First-principles data

We ran DD-PBE0 on HSE06 geometries on silver on the hafnium site (AgHf) in HZO (Pc, monoclinic) (polar orthorhombic phase, Hf and Zr in alternate (001) planes, charge 0, spin 1/2, about C1 symmetry, nucleus: Zr with 7 O at 2.09 to 2.26 Å, 2.09 Å from the atom with the most spin) (remark: not checked against measurements) and found that its ⁹¹Zr quadrupole coupling constant C$_Q$ is -34.0 MHz.
We ran hybrid DFT (HSE06) on a pair made of aluminum on the zirconium site and carbon on the oxygen site (AlZr–CO) in monoclinic zirconia (charge +2, spin 1/2, on the O site with 3 Zr at a mean 2.09 Å, about C1 symmetry, nucleus: Zr with 7 O at 2.08 to 2.30 Å, 3.21 Å from the atom with the most spin) and found that its ⁹¹Zr quadrupole coupling constant C$_Q$ is -31.1 MHz, its electric field gradient asymmetry parameter is 0.23, its atomic spin population (Voronoi partitioning) is 0.015 electrons, its net s-electron spin within the atom's projector augmented-wave sphere is 0.004 electrons, its p-orbital spin population in the atom's PAW sphere is 0.001 electrons and its atomic d spin population ρ$_d$ (PAW sphere) is 0.010 electrons.